DFT results

HSE run on wurtsalt N2ZnZr (P3m1) finished: calculated minimum direct band gap = 3.93 eV
a search for surface states (r²SCAN) run on Ba4Nb2O12W (R-3m) finished: calculated combined extension of occupied and unoccupied surface states into the gap = 0.06 eV, calculated in-gap extent of occupied surface states above the bulk VBM = 0.06 eV, calculated extent of unoccupied surface states into the band gap = 0.00 eV
GGA-PBEsol run on Heusler MgNi2Sb finished: net magnetization = 0.0 μB/atom
r²SCAN+rVV10 run on Os3W (P63/mmc) finished: bulk modulus B0 = 409 GPa